First-principles data

formula	space group	theory	wavenumber of the most intense Raman band in the region above 50 cm⁻¹ [cm^-1]	scattering efficiency S of the strongest band at Raman shifts above 50 cm⁻¹ [10⁻⁹ per cm and steradian]	total Raman scattering efficiency above 50 cm⁻¹ (excluding LO modes) [10⁻⁹ per cm and steradian]	area of the dominant Raman line normalised to that of the whole spectrum [%]	highest Γ-point phonon frequency without LO–TO splitting [cm^-1]	measured
TiO2	Pm-3m	r²SCAN+rVV10	520	632.7	2038.3	31	927	TiO2 (rutile, P42/mnm): highest zone-centre phonon = 826 cm⁻¹ (single crystal, B2g mode)